{"compound": "ordered Ba0.5Sr0.5RhCoSn2", "space_group": "Imma, #74", "method": "HISS", "remark": "doubtful: it includes the strain energy of another functional's geometry", "ΔH_mix relative to BaRhCoSn2 (P4/nmm) and SrRhCoSn2 (P4/nmm) [meV atom⁻¹]": 3.688}